Computed values

LAK on r²SCAN geometries gives a Zn atom (bonded to 4 O at 1.89 to 2.02 Å) in amorphous InGaZnO4 (cooled at 3 K/ps) (defect-free, quenched sample 1) (remark: such values missed their lab check; a learned potential made the glass) a nuclear quadrupole coupling constant C_Q of ⁶⁷Zn of -12.3 MHz.
B2GP-PLYP-D3(BJ)//ωB97X-D3(BJ) gives the gas-phase electron-impact dissociative ionization B(NCO)3 + e⁻ → NCO⁺ + B(NCO)2 + 2e⁻ (remark: not checked against measurements) an Eth (thermochemical, 0 K) of 17.43 eV.